Calculated properties

formula & space group & method & calculated bandgap [eV] \\
\hline
Mn$_{3}$HTe$_{2}$Br & P222$_{1}$ & HSE06 & 0.8 \\
Cr$_{2}$SnTe$_{5}$ & P2$_{1}$/m & HSE06+D3 & 0.0 \\
cobalt fluoride (CoF$_{2}$) & P-31m & r2SCAN+U & 3.8 \\
NaRuO3 & R-3 & HSE06 & 2.3 \\
MgAlSiN$_{3}$ & Cc & HSE06 & 5.5 \\
Ni2O(PO4) & I41/amd & r2SCAN+U & 0.0 \\
NiCoScF$_{7}$ & P2$_{1}$/c & r2SCAN+U & 4.0 \\
LaAuO$_{3}$ & Pnma & HSE06 & 2.7 \\
LaYH4 & P4/nmm & HSE06 & 0.0 \\
Y$_{6}$O$_{6}$Te$_{2}$ClF & R3m & HSE06 & 1.2 \\
ScCrTaO$_{7}$ & P1 & r2SCAN+rVV10 & 2.2 \\
MgCd2FeSn2O8 & P2221 & HSE06 & 0.7 \\